| crystal | space group | theory | remark | total magnetic moment per atom [μB per atom] |
|---|---|---|---|---|
| CrMn12Ni3Si26 | P1 | r²SCAN | the magnetic order is undecided | 0.0 |